Simulation summary

Q: What does DFT-HSE06 give for Pb2SeTe (Imma)?
A: The ΔHf is -0.5 eV/atom.

Q: What does GAM give for hexagonal cadmium(II) selenide (under +2.25% shear between [11-20] and [0001])?
A: The electron effective mass m* is 0.06 mₑ.
Measurements on unstrained CdSe (P63mc) find an electron mass of 0.13 m_e (mean value).

Q: What does DFT-PBEsol give for ScPt5As (P4/mmm)?
A: The ΔHf is -0.8 eV/atom.

Task: estimate the DFT-r2SCAN result for Ni3Co2 (Cmmm) (constrained to the Rh3Co2 lattice).
Answer: density of states within about 0.2 eV of the Fermi energy 0.767 states/eV per atom, spin polarization around the Fermi energy -61.00 % and highest spin moment of any atom 2.118 μ_B